With PBEsol, we obtain for Sr3SeTe2 (P-6m2) a hole mass (harmonic mean over directions) of 0.533 m_e, a shear modulus (Hill average) of 21.46 GPa, a Young's modulus (Hill average) of 54.08 GPa, an elastic constant C11 of 60.64 GPa and an elastic constant C12 of 25.16 GPa. Calculations on In4GeO8 (C2/m) with PBEsol (remark: doubtful) yield a hole mass (harmonic mean over directions) of 4.941 m_e. With PBE, we obtain for YLuO3 (R32) (+2% (11-20) biaxial strain, out-of-plane dimension fixed) (remark: doubtful) a hole mass (harmonic mean over directions) of 2.944 m_e. Calculations on cubic perovskite SrSnO3 with r2SCAN (remark: doubtful) yield a hole mass (harmonic mean over directions) of 1.023 m_e. With LDA, we obtain for Pb2HfTiO6 (P4/mmm) a hole mass (harmonic mean over directions) of 0.426 m_e. Calculations on a two-dimensional crystal of Ga3As3H2 (at the lattice parameters of Ga3P3H2) with PBEsol yield a hole mass (harmonic mean over directions) of 0.152 m_e. Calculations on Mg3Cd4HgS8 (Pm) with revPBE yield a hole mass (harmonic mean over directions) of 0.501 m_e. With r2SCAN, we obtain for a sheet of GeSb2S2Te2 (+1.6% biaxial strain in its plane) a hole mass (harmonic mean over directions) of 1.562 m_e.